{"compound": "isolated slab with 6 metal-atom layers built from bulk P21/c Hf₀.₅Zr₀.₅O₂ in the (001) orientation", "system": "clean surfaces, Hf and Zr occupying alternate lattice planes", "method": "r2SCAN+rVV10", "remark": "not checked against measurements", "surface stress component parallel to the 5.11 Å lattice vector (positive = tensile) [N/m]": 2.92, "surface stress perpendicular to the 5.11 Å cell edge (tensile positive) [N/m]": 4.26, "absolute off-diagonal component of the surface stress tensor, with one axis along the 5.11 Å cell edge [N/m]": 5.48}